Calculations on a Zn atom (neighbours O at 1.98, 2.02, 2.04 and 2.25 Å; H at 1.85 Å; nearest metal In at 3.09 Å; 1.85 Å from the defect) at an O vacancy holding one H (charge -1; as H on metal; the missing O was bonded to 2 In and 1 Zn; nearest metals In at 1.7 Å, Zn at 1.8 Å, In at 2.6 Å, Zn at 2.8 Å and In at 3.0 Å) in amorphous oxide of In and Zn in the atomic ratio 1:5 with HSE06 on r²SCAN geometries (remark: such values missed their lab check; a learned potential made the glass; it may ionize in a larger cell; metals trap two of the electrons, and in HSE06 such forms are almost never as stable as charge +1) yield an electric quadrupole interaction constant C_Q(⁶⁷Zn) of 9.9 MHz and an EFG asymmetry parameter η of 0.16. With LAK on r²SCAN geometries, we obtain for a Zn atom (bonded to 4 O; 3.09 Å from the defect) at interstitial H (charge -1; as a hydroxyl; nearest metals Zn at 2.4 Å, Ga at 2.4 Å, Zn at 2.5 Å, Zn at 2.7 Å and Zn at 2.7 Å) in amorphous Ga-Zn oxide (Ga:Zn = 1:5) (remark: such values missed their lab check; a learned potential made the glass; metals trap two of the electrons, and in HSE06 such forms are almost never as stable as charge +1; includes a lasting rearrangement of the glass) an electric quadrupole interaction constant C_Q(⁶⁷Zn) of 25.5 MHz. Calculations on a Zn atom (with a share of the trapped electrons; neighbours O at 2.00, 2.18 and 2.30 Å; nearest metal Zn at 2.44 Å; 2.8 Å from the defect) at an O vacancy holding one H (charge -1; as H on metal; the missing O was bonded to 1 Ga and 3 Zn; nearest metals Ga at 1.8 Å, Zn at 2.1 Å, Zn at 2.2 Å, Zn at 2.8 Å and Zn at 3.2 Å) in amorphous oxide of Ga and Zn in the atomic ratio 1:2 with DFT (r2SCAN) (remark: such values missed their lab check; a learned potential made the glass; metals trap two of the electrons, and in HSE06 such forms are almost never as stable as charge +1) yield an electric quadrupole interaction constant C_Q(⁶⁷Zn) of -28.5 MHz and an EFG asymmetry parameter η of 0.59. Calculations on a Zn atom (bonded to 5 O; 3.98 Å from the defect) at an O vacancy holding one H (charge +1; as H on metal; the missing O was bonded to 1 Ga and 3 Zn; nearest metals Zn at 1.9 Å, Zn at 1.9 Å, Ga at 2.0 Å, Zn at 2.4 Å and Zn at 3.7 Å) in amorphous oxide of Ga and Zn in the atomic ratio 1:1 with LAK on r²SCAN geometries (remark: such values missed their lab check; a learned potential made the glass; the sign means little, as η is near 1) yield an electric quadrupole interaction constant C_Q(⁶⁷Zn) of -23.7 MHz. With LAK on r²SCAN geometries, we obtain for a Zn atom (bonded to 4 O at 1.95 to 2.03 Å) in amorphous In-Ga-Zn oxide (In:Ga:Zn = 2:1:3) (defect-free, quenched sample 4) (remark: such values missed their lab check; a learned potential made the glass) an electric quadrupole interaction constant C_Q(⁶⁷Zn) of 23.8 MHz. With r²SCAN with semicore states, we obtain for a Zn atom (bonded to 4 O at 1.91 to 2.01 Å) in amorphous oxide of In and Zn in the atomic ratio 1:3 (quenched sample no. 6, free of defects) (remark: such values missed their lab check; a learned potential made the glass) an electric quadrupole interaction constant C_Q(⁶⁷Zn) of -19.5 MHz. With DFT (r2SCAN), we obtain for a Zn atom (bonded to 4 O; 3.02 Å from the defect) at an O vacancy (charge +2; the missing O was bonded to 1 In and 3 Zn; nearest metals Zn at 2.5 Å, In at 2.8 Å, Zn at 2.9 Å, Zn at 3.0 Å and Zn at 3.1 Å) in amorphous oxide of In and Zn in the atomic ratio 1:2 (remark: such values missed their lab check; a learned potential made the glass) an electric quadrupole interaction constant C_Q(⁶⁷Zn) of -23.6 MHz and an EFG asymmetry parameter η of 0.23.